## (111)-oriented UN$_2$ surface [No. 225], film thickness 15.1 Å
r2SCAN meta-GGA results
ionization potential: 5.58 eV

## Rh2NiGa3 [P4/mmm], Sn substituting for Ga (14-fold site), 1 in 12
r2SCAN meta-GGA results
unit-cell parameter a: 2.971 Å
unit-cell parameter c: 9.046 Å
mean dopant–neighbour distance over the 14 closest atoms: 2.794 Å
ΔV$_{atom}$/V$_{atom}$: 2.252 %

## ZrRuAl [No. 157], neutral aluminum-site vacancy (V$_{\mathrm{Al}}$), 27-atom host supercell, chemical potentials taken from the elemental phases
PET-OMat-S (machine-learned potential) results
formation enthalpy: 2.48 eV

## (101)-oriented Sc$_2$TiZn$_3$ surface [No. 123], film thickness 12.3 Å
HSE06 hybrid DFT results
remark: doubtful: it includes the strain energy of another functional's geometry
surface energy: 1.76 J/m^2

## (11$\bar{2}$0)-oriented HfZrN surface [No. 156], film thickness 8.1 Å
HSE06 hybrid DFT results
mean density of states in a window of roughly ±0.2 eV centred on E$_F$: 0.411 states/eV per atom

## (11$\bar{2}$0)-oriented IrCo$_2$NiGa$_4$ surface [No. 166], film thickness 4.1 Å
GGA-PBEsol results
surface energy: 1.64 J/m^2

## PbTi3O7 [P21/m]
r2SCAN meta-GGA results
avg. distance from Pb to its 5 NNs: 2.494 Å

## paramontroseite VO2 [Pnma], La substituting for V, 1 in 8
vdW-DF-cx results
remark: doubtful: it includes the strain energy of another functional's geometry
substitution energy E$_{sub}$: -1.74 eV